Computed values

compound, case, theory, remark, result
atomic Cl adsorbed on α-cristobalite SiO2(101) with 2.4 OSiMe3 and 2.4 OH per nm², coverage of 0.61 nm⁻², RPBE-D3//r2SCAN+rVV10, "not checked against measurements; one of several forms of this termination; at best metastable, as a reacted form is lower in r2SCAN+rVV10", adsorption energy (negative if bound) -0.54 eV; adsorption energy (against half a free Cl2 molecule) 0.76 eV
CH3/Ni(111) adsorption system, -, r2SCAN+rVV10//rev-vdW-DF2, the same calculation in rev-vdW-DF2 missed its lab check, adsorption energy (negative if bound) -2.16 eV; formation energy (against CH4(g) and H2(g)) 0.19 eV
adsorbed CH3CHNCH3 on Al/Sc-terminated Al3Sc(111), -, RPBE//rev-vdW-DF2, the same calculation in rev-vdW-DF2 missed its lab check, "adsorption energy (negative if bound) -0.61 eV; formation energy (against CH4(g), NH3(g) and H2(g)) 3.19 eV"
MoCl5 adsorbed on bare TiN(100), "coverage 0.86 per nm², intact", r2SCAN+rVV10, this method missed its lab check, adsorption energy (negative if bound) -6.57 eV
C2H2/θ-CuAl2(001) (Al-terminated), -, rev-vdW-DF2, this method missed its lab check, adsorption energy (negative if bound) -2.22 eV; formation energy (against CH4(g) and H2(g)) 2.28 eV
WCl5 adsorbed on bare α-Al2O3(0001), "coverage 0.73 per nm², intact", RPBE-D3//r2SCAN+rVV10, "not checked against measurements; at best metastable, as a reacted form is lower in r2SCAN+rVV10; a bond of the surface opens", adsorption energy (negative if bound) -3.07 eV
EtI adsorbed on bare Ru(0001), "non-dissociative adsorption, θ = 0.99 nm⁻²", rev-vdW-DF2, "the same calculation in r2SCAN+rVV10 missed its lab check; at best metastable, as a reacted form is lower in r2SCAN+rVV10", adsorption energy (negative if bound) -1.44 eV
HCOOH adsorbed on H-terminated Si(100)-(2×1) with one H per dimer atom, "non-dissociative adsorption, θ = 0.85 nm⁻²", HSE06-D3//r2SCAN+rVV10, "not checked against measurements; at best metastable, as a reacted form is lower in r2SCAN+rVV10", adsorption energy (negative if bound) -0.31 eV